Computed values

HSE06 gives a Ti₂Co₂In(100) slab [P4/mbm] (10.5 Å film) a calculated energy band gap of 0.00 eV.

HSE06 predicts that a Sc₂AgGa(110) slab [P4/mmm] (4.7 Å film) has a calculated energy band gap of 0.00 eV.

HSE06 gives Ti₂Ni [Fmmm] a calculated energy band gap of 0.00 eV.

LDA predicts that Y₄PdZn₂Al [R-3m] has a calculated energy band gap of 0.00 eV.

HSE06 gives Mg₂ZnS₂Se [I4mm] a calculated energy band gap of 2.11 eV.

rVV10 predicts that the (100) surface of CaCo2BP [I4mm] (7.2 Å film) has a calculated energy band gap of 0.00 eV.

PBEsol predicts that a LaNiGe₃(100) slab [I4mm] (6.6 Å film) has a calculated energy band gap of 0.00 eV.

HSE06 predicts that a Zr₄SiC₂P(11-20) slab [P-6m2] (6.7 Å film) has a calculated energy band gap of 0.00 eV.

HSE06 gives a Co₄Pd(11-20) slab [R-3m] (8.9 Å film) a calculated energy band gap of 0.00 eV.

HSE03 predicts that a CaMg₃Cu₃(0001) slab [P6₃/m] (10.6 Å film) has a calculated energy band gap of 0.00 eV.

HISS predicts that a La₄Cu₂O(100) slab [I4/mmm] (7.4 Å film) has a calculated energy band gap of 0.00 eV.

HSE06 gives a Sc₂HfPd₃Ge₃(110) slab [Amm2] (5.5 Å film) a calculated energy band gap of 0.00 eV.

HSE06@PBE predicts that the (010) surface of SnGe4Te5 [Cm] (4.2 Å film) has a calculated energy band gap of 0.71 eV.

HSE06 predicts that the (010) surface of MgCdZnSe3 [Imm2] (4.2 Å film) has a calculated energy band gap of 3.18 eV.

HSE06 gives a V-phase Sc₂AlSi₂(100) slab (9.8 Å film) a calculated energy band gap of 0.00 eV.

PBEsol predicts that a TaIrZn₂(100) slab [I-4m2] (4.2 Å film) has a calculated energy band gap of 0.00 eV.

r2SCAN+rVV10 predicts that the (010) surface of FeN2 [Pnnm] (11.4 Å film) has a calculated energy band gap of 0.00 eV.

r²SCAN gives the (11-20) surface of YZrHCl [R3m] (5.3 Å film) a calculated energy band gap of 0.00 eV.

HSE06 gives a beta-NaN₃(10-10) slab (10.5 Å film) a calculated energy band gap of 2.66 eV.

HSE06 gives a two-dimensional (2D) nanosheet of TiNiSnS₃ [P2₁/m] (3 layers) a calculated energy band gap of 0.00 eV.

HSE12s+SOC gives ordered Ta₀.₅Nb₀.₅C [R3m] a calculated energy band gap of 0.00 eV.

SG4 gives CaZn₂Al₂ [I4/mmm] a calculated energy band gap of 0.00 eV.

vdW-DF-cx predicts that LaRhNiSnAs [P4/nmm] has a calculated energy band gap of 0.00 eV.

TASK predicts that a Rh₃Pt(0001) slab [P6₃/mmc] (6.6 Å film) has a calculated energy band gap of 0.00 eV.

HISS predicts that the (001) surface of Ti2BN [Cmcm] (4.5 Å film) has a calculated energy band gap of 0.00 eV.

BEEF-vdW predicts that In5GeSe3S [Cm] has a calculated energy band gap of 0.00 eV.

HISS gives ordered Ge₀.₇₅Si₀.₂₅ [I-42d] a calculated energy band gap of 1.31 eV.

HSE12 predicts that SrGaAlSe₄ [P4/nbm] has a calculated energy band gap of 3.06 eV.

HSE06+D3(BJ) gives Y₂STeSe [Cm] a calculated energy band gap of 2.24 eV.

PBEsol gives a (001) slab of Li₂CuSn₂ (about 10 Å thick, with In for the outermost Li) a calculated energy band gap of 0.00 eV.

PBEsol gives a Zn₂VO₄(100) slab [C2/m] (5.1 Å film) a calculated energy band gap of 0.21 eV.

HSE06 gives a Ni₂Se₃(10-11) slab [R-3c] (10.0 Å film) a calculated energy band gap of 0.00 eV.